First-principles data

Compound, Case, Method, Remark, Result
F/Si(100) at a coverage of 13.5 atoms/nm² (starting from the clean p(2×2) buckled-dimer surface), "one impact of a neutral 25 eV Ne atom, perpendicular incidence, target point 0.1 Å from the highest Si, line 1.30 Å from F lying 0.8 Å above the top and 1.50 Å from F lying 0.6 Å above the top, substrate at 0 K", PBEsol molecular dynamics, "not checked against measurements; one trajectory, not a mean", "greatest depth of the Ne (below the host's highest atom, negative above it) -1.07 Å; greatest recoil energy of any of the slab's atoms 7.94 eV"
"Si0.5Ge0.5(100)-(2×1), with one Cl on each dimer atom", "one impact of a neutral 25 eV Ne atom, incident along the normal, aimed at a point 0.1 Å from the highest Si atom, on a line that passes 0.64 Å from Cl 1.9 Å above the top and 0.10 Å from Si at the top, slab at 0 K", r2SCAN molecular dynamics, "one trajectory, not a mean", "greatest depth of the Ne (below the host's highest atom, negative above it) -2.49 Å; closest approach of the projectile to any Cl atom 1.37 Å; closest approach of the projectile to any Ge atom 2.69 Å; closest approach of the projectile to any Si atom 2.74 Å; greatest recoil energy of any of the slab's Si atoms 2.63 eV; greatest recoil energy of any of the slab's Ge atoms 1.47 eV"